Calculated properties

Formula  System  Theory  Remark  Energy change on moving the solute from its most stable bulk Cu site to the most stable segregation site (negative if bound) [eV]
P at the Σ13 (431)[-111] symmetric tilt grain boundary in fcc Cu  1.02 solute atoms per nm²  PBEsol  the same calculation in r2SCAN missed its lab check  -0.83